Cs3RbPt2Cl12 (space group P-4m2), +6.75% shear strain between [001] and [100]
functional: GGA-PBE
remark: without LO-TO splitting
maximum zone-center phonon frequency (no LO-TO splitting): 318 cm-1

W2S3Se, sheet
functional: HSE
computed lowest direct bandgap: 2.188 eV

Zn4Bi2S (space group P4/mmm)
functional: GGA-PBE
ρ_calc: 6.587 g/cm³
nearest-neighbor distance averaged over all atoms: 2.795 Å
cell parameter a: 5.671 Å
length of lattice vector c: 5.577 Å
mean bond length between the Bi site and its 6 nearest neighbours: 2.820 Å

Ti2TaNbAl12 (space group Pmmm), -1% uniaxial strain along [100]
functional: r²SCAN
average volume per atom: 15.6 Å³ per atom

Y2Ga5BN8 (space group P3m1, no. 156), at 9 GPa
functional: GGA-PBE
cell parameter a: 3.226 Å
length of lattice vector c: 21.20 Å
ρ_calc: 5.643 g/cm³
nearest-neighbor distance averaged over all atoms: 1.901 Å
mean bond length between the Ga site and its 4 nearest neighbours: 1.953 Å

Sr4Fe6O13 (space group Fmm2)
functional: r²SCAN
net magnetization: 0.00 μB per atom

wurtzite AlN (space group P6_3mc, no. 186), uniaxial strain ε = -1.5% along [11-20]
functional: HSE06@PBE
computed lowest direct bandgap: 5.652 eV
expt.: unstrained AlN (wurtzite, P63mc): band gap 6.2 eV (298 K)

alpha-NaOH (space group Cmcm, no. 63), biaxially strained by +4.5% in the (001) plane
functional: PBEsol+D3(BJ)
harmonic average of the effective mass of holes over crystal directions: 1.333 mₑ

Ga3PAsSb (space group Imm2, no. 44)
functional: DFT-LDA
computed band gap: 0.29 eV

Al2PSb (space group R3m, no. 160), at 2 GPa
functional: RPBE
remark: without LO-TO splitting
maximum zone-center phonon frequency (no LO-TO splitting): 413 cm-1

PtZrTiS6, isolated sheet
functional: PBE+SOC
VBM depth below vacuum: 6.13 eV

SnGe2Pb2 (space group R3m, no. 160)
functional: rSCAN
computed band gap: 0.00 eV